Computed values

Bi substituting for Al at the Σ7 (321)[-111] symmetric tilt grain boundary in fcc Al (0.30 nm² of GB area per Bi atom, stretched perpendicular to the GB plane at 0 K, in-plane lattice parameters fixed, bicrystal of 52 sites, 4.9 Å minimum width, GBs 14 Å apart, strain measured from the undoped bicrystal length, tension taken as positive) was studied in RPBE, where its normal stress (at 0% strain) equals -2.3 GPa, its normal stress (at 3% strain) equals 0.3 GPa, its normal stress (at 6% strain) equals 2.0 GPa and its normal stress (at 9% strain) equals 3.6 GPa.

the fcc Cu Σ5(310)[001] symmetric tilt grain boundary with substitutional Bi (0.20 nm² of GB area per Bi atom, stretched perpendicular to the GB plane at 0 K, in-plane lattice parameters fixed, bicrystal of 40 sites, 3.6 Å minimum width, GBs 12 Å apart, strain measured from the undoped bicrystal length, tension taken as positive) was studied in DFT (r2SCAN), where its normal stress (at 0% strain) equals -8.5 GPa, its normal stress (at 3% strain) equals -2.6 GPa, its normal stress (at 6% strain) equals 2.2 GPa, its normal stress (at 9% strain) equals 6.0 GPa, its normal stress (at 12% strain) equals 8.8 GPa and its normal stress (at 15% strain) equals 10.9 GPa.

Within RPBE, a perfect crystal of bcc Mo (stretched perpendicular to the (114) plane at 0 K, zero lateral and shear strain, smallest unit cell, which cannot slip, positive values tensile) is found to have a normal stress (at 18% strain) of 36.5 GPa, a normal stress (at 21% strain) of 37.1 GPa, a normal stress (at 24% strain) of 37.2 GPa, a normal stress (at 24.75% strain) of 37.2 GPa, a normal stress (at 25.5% strain) of 37.2 GPa and a normal stress (at 27% strain) of 37.2 GPa.

Within RPBE, interstitial P at the Σ3 (111)[1-10] symmetric tilt grain boundary in bcc W (one P atom per 0.17 nm² of boundary, pulled along its normal at 0 K with the lateral lattice held, 30-site bicrystal 4.5 Å across at its narrowest with boundaries 14 Å apart, strain counted from the clean bicrystal's length, tension positive) (remark: not fully relaxed) is found to have a normal stress (at 15.75% strain) of 15.5 GPa, a normal stress (at 16.5% strain) of 16.3 GPa and a normal stress (at 18% strain) of 15.3 GPa.

the (10-12)[1-210] symmetric tilt grain boundary in hcp Ru (0 K tensile test along the boundary normal without Poisson contraction, 32-site bicrystal, smallest width 2.7 Å, boundary separation 13 Å, cutoff energy 450 eV, strain referenced to the pristine bicrystal length, tensile positive) was studied in DFT (PBEsol) (remark: not fully relaxed), where its normal stress (at 16.5% strain) equals 27.4 GPa and its normal stress (at 18% strain) equals 28.0 GPa.

a perfect crystal of CsCl-type IrAl (stretched perpendicular to the (111) plane at 0 K, zero lateral and shear strain, smallest unit cell, which cannot slip, positive values tensile) was studied in DFT (PBEsol), where its normal stress (at 31.5% strain) equals 35.6 GPa, its normal stress (at 33% strain) equals 35.5 GPa, its normal stress (at 36% strain) equals 35.2 GPa and its normal stress (at 39% strain) equals 34.7 GPa.

a perfect crystal of fcc Ir (pulled normal to (113) at 0 K with the lateral lattice held and no shear, in its smallest cell, which allows no slip, tension positive) was studied in DFT (r2SCAN), where its normal stress (at 0% strain) equals 0.1 GPa, its normal stress (at 3% strain) equals 17.9 GPa, its normal stress (at 6% strain) equals 31.2 GPa, its normal stress (at 9% strain) equals 40.7 GPa, its normal stress (at 12% strain) equals 47.1 GPa and its normal stress (at 15% strain) equals 50.7 GPa.

Within DFT (PBEsol), the Σ3 (111)[1-10] symmetric tilt grain boundary in CsCl-type NiAl (0 K tensile test along the boundary normal without Poisson contraction, 32-site bicrystal, smallest width 4.0 Å, boundary separation 14 Å, cutoff energy 450 eV, strain referenced to the pristine bicrystal length, tensile positive) is found to have a normal stress (at 18% strain) of 24.5 GPa and a normal stress (at 19.5% strain) of 24.7 GPa.

Within DFT (r2SCAN), the Σ5 (310)[001] symmetric tilt grain boundary in fcc Ag (0 K tensile test along the boundary normal without Poisson contraction, 40-site bicrystal, smallest width 4.1 Å, boundary separation 13 Å, cutoff energy 450 eV, strain referenced to the pristine bicrystal length, tensile positive) (remark: not fully relaxed) is found to have a normal stress (at 15% strain) of 6.1 GPa.

Tl substituting for Au at the Σ7 (321)[-111] symmetric tilt grain boundary in fcc Au (0.32 nm² of GB area per Tl atom, stretched perpendicular to the GB plane at 0 K, in-plane lattice parameters fixed, bicrystal of 44 sites, 5.1 Å minimum width, GBs 12 Å apart, strain measured from the undoped bicrystal length, tension taken as positive) was studied in DFT (PBEsol) (remark: not fully relaxed; a rearranged structure's, as it has already given way in part), where its normal stress (at 18% strain) equals 5.4 GPa.

Within RPBE, the Σ3 (111)[1-10] symmetric tilt grain boundary in fcc Rh (0 K tensile test along the boundary normal without Poisson contraction, 12-site bicrystal, smallest width 2.7 Å, boundary separation 13 Å, cutoff energy 450 eV, strain referenced to the pristine bicrystal length, tensile positive) is found to have a normal stress (at 0% strain) of 0.2 GPa, a normal stress (at 3% strain) of 12.1 GPa, a normal stress (at 6% strain) of 20.8 GPa, a normal stress (at 9% strain) of 26.9 GPa, a normal stress (at 12% strain) of 31.0 GPa and a normal stress (at 13.5% strain) of 32.4 GPa.